A Mg atom occupying a Ti lattice site (Mg_{Ti}) in ilmenite-type zinc metatitanate (R-3) (1/8 substitution) was studied in HSE06 hybrid DFT (remark: doubtful: it includes the strain energy of another functional's geometry), where its substitution energy equals 7.96 eV.
Within SG4, a Ga atom occupying a Zn lattice site (Ga_{Zn}) in triclinic La13Zn2 (P-1) (1/4 substitution) is found to have a density of states within about 0.4 eV of the Fermi level of 1.454 states/eV per atom.
The (001) surface of CuTeSe (P213) (12.6 Å film) was studied in BLYP, where its work function equals 4.58 eV.
Within r2SCAN+rVV10, InAlS3 (Cmc21) is found to have a calculated smallest direct gap of 2.578 eV.
A Rh atom occupying a Nb lattice site (Rh_{Nb}) in D022 niobium trialuminide (1/9 substitution) was studied in AM05, where its density of states within about 0.4 eV of the Fermi level equals 0.200 states/eV per atom.
Zr2InGa2 (P4/mbm) was studied in PET-OMAD-S (machine-learned potential), where its bulk modulus equals 103 GPa.
Within r2SCAN meta-GGA, hexagonal CeCuAl (P-62m) is found to have a density of states within about 0.2 eV of the Fermi level of 0.962 states/eV per atom, a spin polarisation near the Fermi level of 56.87 % and a largest spin moment on one atom of 0.893 μB.
Within optB88-vdW, the (110) surface of TiIrZn2 (F-43m) (6.5 Å film) (remark: doubtful: the cell's symmetry or starting geometry may have kept it from a lower structure) is found to have a density of states within about 0.2 eV of the Fermi level of 0.847 states/eV per atom.
Within r2SCAN meta-GGA, RbK2Ag3Sb2 (R-3m) is found to have a lattice constant a of 6.206 Å and a lattice constant c of 22.90 Å.
monoclinic Fe2Au4Pd3 (C2/m) was studied in r2SCAN+rVV10, where its net moment equals 0.82 μB per atom.
H substituting for O (site 1 of 4) in Ba2TiO4 (P21/c) (1 in 16) was studied in PBEsol+SOC, where its net spin moment of the cell equals 1 μB, its largest spin moment on one atom equals 0.494 μB and its largest orbital moment on one atom, in size equals 0.006 μB.
Within r2SCAN meta-GGA, neutral antisite Zn on the Te sublattice (Zn_{Te}) (site 1 of 2) in orthorhombic BeZnTe2 (Pmc2_1) (32-site supercell) is found to have a net spin moment of the cell of 2 μB.
Ge substituting for Si (next to 4 Ni) in VNiSi (P3m1) (1 in 12) was studied in PBEsol+DMFT, where its largest lasting moment of a d shell in the paramagnet equals 0.727 μB and its largest instantaneous moment of a d shell equals 2.046 μB.
The (10-10) face of trigonal Ca2Pd4InSn (P-3m1) (11.8 Å thin film) was studied in r2SCAN+SOC, where its density of states within about 0.2 eV of the Fermi level equals 0.498 states/eV per atom.
rhombohedral CoOsF6 (R-3) was studied in vdW-DF2, where its net moment equals 0.42 μB per atom.
Within HSE06 hybrid DFT, the (10-11) face of rhombohedral La2PtAl6Si4 (R-3m) (7.2 Å thin film) is found to have a work function of 3.66 eV.
Within DFT-LDA, Al substituting for Ge (site 1 of 2) in ZrTiGe2O8 (P2) (1 in 4) (remark: doubtful: it includes the strain energy of another functional's geometry) is found to have a substitution energy of -1.54 eV.
Within r2SCAN meta-GGA, an As atom occupying an O lattice site (As_{O}) (site 3 of 3) in monoclinic Ba2WO3F4 (Cc) (1/12 substitution) is found to have a substitution energy of 7.27 eV.
Au2SeCl2 (P-1) was studied in HSE06 hybrid DFT, where its calculated smallest direct gap equals 1.309 eV and its hole mass (harmonic mean over directions) equals 0.563 m_e.
Within DFT (PBEsol), a Mg atom occupying a vanadium lattice site (Mg_{V}) (site 1 of 3) in monoclinic pentavanadium octasulfide (C2/m) (1/10 substitution) is found to have a lattice constant a of 11.09 Å, a lattice constant b of 6.495 Å, a lattice constant c of 7.881 Å, a mean distance from the doped site to its 6 nearest neighbours of 2.485 Å and a change in volume per atom of 3.650 %.
Within MACE-MPA-0 (machine-learned potential), tetragonal ScMn2Al4 (I4/mmm) is found to have a volume of 15.1 Å³ per atom.
Neutral interstitial Cl (Cl_{i}) in trigonal MnNiCl6 (P-31m) (24-site supercell) was studied in r2SCAN meta-GGA, where its net spin moment of the cell equals 16 μB and its largest spin moment on one atom equals 3.660 μB.
Within AM05, a La atom occupying a Sr lattice site (La_{Sr}) in rhombohedral Sr3Rh2Zn (R-3c) (1/12 substitution) (remark: doubtful: it includes the strain energy of another functional's geometry) is found to have a substitution energy of -0.77 eV.
Within HSE06 hybrid DFT, rhombohedral rubidium hexafluororuthenate(V) (R-3m) is found to have a calculated band gap of 3.74 eV.